Calculated properties

amorphous SiO2 with 4.1 OH per nm², reaction Ru(C6H6)(chd) → Ru(C6H6)* + chd (with further changes of bonds; Ru(C6H6)(chd) = (benzene)(1,3-cyclohexadiene)ruthenium), 1.45 nm² cell, gas at 10 Pa
functional: transition-state theory on HSE06-D3(BJ)//r2SCAN+rVV10
remark: r2SCAN+rVV10 missed its lab check on sticking probabilities; a lower path may exist; an upper limit; one patch of a glass that a learned potential made; other bonds change too; the adsorbed product is no minimum; the products lie above the transition state; the slab has a lower form
log10 of the net rate per site in s⁻¹, ignoring competing reactions (150 °C): -9.1
log10 of the net rate per site in s⁻¹, ignoring competing reactions (250 °C): -7.5
log10 of the net rate per site in s⁻¹, ignoring competing reactions (350 °C): -6.5
log10 of the net rate per site in s⁻¹, ignoring competing reactions (450 °C): -5.7

amorphous HfO2 with 6.7 OH/nm², reaction C4H4N* + H* → pyrrole at a full inhibitor layer of pyrrole (bound by pyrrole + OH* → C4H4N* + H2O; 3.3 per nm²), A = 1.19 nm² per cell
functional: transition-state theory on HSE06-D3(BJ)//r2SCAN+rVV10
remark: r2SCAN+rVV10 missed its lab check on layers' densities and losses; one patch of a glass that a learned potential made; the loss may only thin the layer
log10 of the net rate per site in s⁻¹, ignoring competing reactions (150 °C): 5.0
log10 of the net rate per site in s⁻¹, ignoring competing reactions (250 °C): 7.2
log10 of the net rate per site in s⁻¹, ignoring competing reactions (350 °C): 8.6
log10 of the net rate per site in s⁻¹, ignoring competing reactions (450 °C): 9.3

bare W(110), reaction WCl5 → WCl4* + Cl* at a full inhibitor layer of acetylacetone (enol) (bound by Hacac → C5H7O2* + ½ H2; 2.7 per nm²), 1.48 nm² cell, gas at 10 Pa
functional: transition-state theory on rev-vdW-DF2//r2SCAN+rVV10
remark: not checked against measurements; from a constrained structure, not a true saddle; the adsorbed precursor is ionized, so this holds only at about one per cell; the product can fall back, so it assumes a further step that takes 1 s; the top may be a constrained point on the way into the layer; with estimated vibrations
log10 of the net rate per site in s⁻¹, ignoring competing reactions (250 °C): -11.3
log10 of the net rate per site in s⁻¹, ignoring competing reactions (400 °C): -11.9
log10 of the net rate per site in s⁻¹, ignoring competing reactions (550 °C): -12.2

a-Si3N4 with 4.3 NH2/nm² and 4.3 NH/nm², reaction N-H* + MoCl5 → N-MoCl4* + HCl at a full inhibitor layer of methanesulfonic acid (bound by MeSO3H + NH2* → CH3SO3* + NH3; 3.4 per nm²), 10 Pa gas pressure, 1.16 nm² cell
functional: transition-state theory on r2SCAN+rVV10
remark: not checked against measurements; an unconfirmed saddle; its edge-sharing tetrahedra may be unusually reactive; one patch of a glass that a learned potential made; the slab has a lower form; with estimated vibrations
log10 of the net rate per site in s⁻¹, ignoring competing reactions (250 °C): -14.7
log10 of the net rate per site in s⁻¹, ignoring competing reactions (400 °C): -11.9
log10 of the net rate per site in s⁻¹, ignoring competing reactions (550 °C): -10.1